DFT results

At the HSE06-D3(BJ)//r²SCAN+rVV10 level, the reaction Cl* + HfCp(NMe2)3 → NMe2* + Hf(C5H5)Cl(NMe2)2 (HfCp(NMe2)3 = (cyclopentadienyl)tris(dimethylamido)hafnium) on (-111) facet of monoclinic HfO2 bearing 2.3 terminal and 6.9 bridging chlorine atoms per square nanometer (cell footprint 1.31 nm²) (remark: not checked against measurements; includes the strain of a crowded layer) shows a reaction energy before product desorption, relative to the separated reactants of -0.89 eV, an energy of the separated products relative to the separated reactants of 0.02 eV and an E_des of the gaseous product of 0.91 eV.